Computed values

1. Zr$_2$Co$_2$Al [Immm, No. 71], (010) face, slab thickness = 10.4 Å: PBEsol DOS near E$_F$ (about ±0.2 eV) 0.857 states/eV per atom
2. Ti$_2$C [I4$_1$/amd, No. 141]: r2SCAN DOS near E$_F$ (about ±0.4 eV) 0.493 states/eV per atom
3. Ti$_2$Hf$_3$C$_3$N$_2$ [R3m, No. 160], neutral vacancy on the carbon sublattice (site 3 of 3), 40-atom supercell: r2SCAN average outward displacement of the defect's nearest neighbors 0.081 Å, maximum atomic displacement in the host lattice 0.122 Å
4. PbSn$_2$S$_3$ [P$\bar{1}$, No. 2], neutral tin antisite on the lead site, vs. pure elements, 36 atoms/cell: r2SCAN+rVV10+SOC (remark: doubtful: it includes the strain energy of another functional's geometry) E$_{form}$ 0.03 eV
5. Ir$_3$Rh [Pm$\bar{3}$m, No. 221], (111) face, slab thickness = 8.8 Å: r2SCAN+SOC work function φ 5.45 eV
6. Ba$_2$PI [R$\bar{3}$m, No. 166]: HSE06 computed E$_g$ (direct) 2.006 eV
7. ordered NbS$_{0.5}$Se$_{1.5}$ [P$\bar{6}$m2, No. 187], neutral vacancy on the selenium sublattice (site 3 of 3), 36-atom supercell: r2SCAN+D3(BJ) DOS near E$_F$ (about ±0.4 eV) 0.685 states/eV per atom
8. InAl$_8$ [I4/mmm, No. 139], neutral indium antisite on the aluminum site (next to 11 Al and 1 In), 27-atom cell, Al-rich growth conditions: vdW-DF2 E$_{form}$ -0.08 eV
9. BaAu2SiSe4 [I222], (001) surface, 12.4 Å film: HSE06 computed VBM–CBM gap 2.15 eV
10. LaSc$_3$Al$_8$ [Cm, No. 8], scandium-site magnesium (next to 12 Al, 3 La and 1 Sc), 1 out of 9: HISS DOS near E$_F$ (about ±0.4 eV) 0.420 states/eV per atom
11. Ta$_5$Ru [P4/mmm, No. 123], (110) face, slab thickness = 11.3 Å: HSE06 computed VBM–CBM gap 0.00 eV
12. 2H-CuAlO$_2$, aluminum-site platinum, x_Pt = 25%: r2SCAN unit cell dimension a 2.881 Å, length of lattice vector c 11.65 Å, average bond length at the dopant site (6 nearest neighbors) 2.281 Å, change in average atomic volume 5.496 %